Computed values

[r2SCAN+D3(BJ)] Al3B5N5P3 [Cm], neutral native boron interstitial (B_i), 32-site supercell: maximum local spin moment = 0.188 Bohr magnetons
[HSEsol] MoInO4 [P21/c] (remark: doubtful: differences from other cells or methods may come from unequal k-meshes, smearings or other settings): maximum local spin moment = 0.622 Bohr magnetons
[HISS] CuMnZrS4 [Imma]: maximum local spin moment = 4.261 Bohr magnetons
[r2SCAN+rVV10] Li2CoGeS4 [Pc]: maximum local spin moment = 2.450 Bohr magnetons
[r2SCAN] Cs2IrClBr5 [I4mm], (100) slab, 3.7-Å-thick slab: maximum local spin moment = 0.607 Bohr magnetons
[PBEsol] elpasolite K2NaFeF6: maximum local spin moment = 4.125 Bohr magnetons
[r2SCAN] CsCuF3 [P4/mbm], (101) slab, 10.0-Å-thick slab: maximum local spin moment = 0.770 Bohr magnetons
[r2SCAN+D3(BJ)] YZnPS, neutral antisite phosphorus on the sulfur sublattice (P_S) in a sheet, 32-site supercell (remark: doubtful: differences from other cells or methods may come from unequal k-meshes, smearings or other settings): maximum local spin moment = 0.442 Bohr magnetons